Calculated properties

Calculations on CuBiHfS4 [Imma] with PET-OMat-S (machine-learned potential) yield a lowest optical phonon at the zone centre (negative if imaginary) of 38.31 cm⁻¹.